First-principles data

A tungsten substitutional on strontium (5-fold site) in Sr₅O₄ (#87) (1/20 substitution) was studied in HSE06 (remark: doubtful: it includes the strain energy of another functional's geometry), where its substitutional energy equals 5.86 eV. Within AM05, Ni substituting for Al (6-fold site) in Al2SiO5 (Pnnm) (1 in 8) (remark: doubtful: it includes the strain energy of another functional's geometry) is found to have a substitutional energy of 6.23 eV. A gallium substitutional on germanium in KGeCl₃ (#11) (1/6 substitution) was studied in LDA (remark: doubtful: it includes the strain energy of another functional's geometry), where its substitutional energy equals 0.30 eV. Ge substituting for As (9-fold site) in YRu6As4 (P-6m2) (1 in 12) was studied in r2SCAN, where its substitutional energy equals 0.26 eV. Within PBEsol, Ti substituting for In in wolframite-type InVO4 (P2/c) (1 in 4) is found to have a substitutional energy of -3.94 eV. A tin substitutional on arsenic (site 1 of 3) in Ba₂AuCu₃As₄ (#21) (1/12 substitution) was studied in HSE06, where its substitutional energy equals 0.42 eV. A silver substitutional on copper in CuHg₂GaTe₄ (#121) (1/4 substitution) was studied in WC, where its substitutional energy equals -0.10 eV. A palladium substitutional on rhodium (site 1 of 3) in Sr₂Rh₄AgSb₃ (#115) (1/16 substitution) was studied in BEEF-vdW (remark: doubtful: it includes the strain energy of another functional's geometry), where its substitutional energy equals 0.08 eV. Within SCAN, Na substituting for Sn in Sn2TiO4 (P42/mbc) (1 in 8) (remark: doubtful: it includes the strain energy of another functional's geometry) is found to have a substitutional energy of -0.61 eV. A bismuth substitutional on tin in Pb₅SnS₅Se (#156) (1/4 substitution) was studied in HSE06 (remark: doubtful: it includes the strain energy of another functional's geometry), where its substitutional energy equals 0.74 eV. Si substituting for C (site 1 of 2) in Ti2CN (P-1) (1 in 6) was studied in r2SCAN, where its substitutional energy equals 4.49 eV. Within MACE-MPA-0 (machine-learned potential), Ir substituting for Pt in PtAl5 (I4/mcm) (1 in 4) is found to have a substitutional energy of -0.33 eV. Within HSE06, a silicon substitutional on tin in SnPSe₃ (#14) (1/8 substitution) is found to have a substitutional energy of 1.26 eV. A silicon substitutional on aluminum (next to 9 Al and 3 Mo) in MoAl₅ (#167) (1/40 substitution) was studied in PBEsol, where its substitutional energy equals 0.46 eV. Within N12, a bismuth substitutional on selenium (site 1 of 2) in Pb₇S₂Se₃Te₂ (#2) (1/6 substitution) (remark: doubtful: it includes the strain energy of another functional's geometry) is found to have a substitutional energy of 2.01 eV. Within BEEF-vdW, a cadmium substitutional on manganese in θ-MnN (#139) (1/16 substitution) (remark: doubtful: it includes the strain energy of another functional's geometry) is found to have a substitutional energy of 3.19 eV.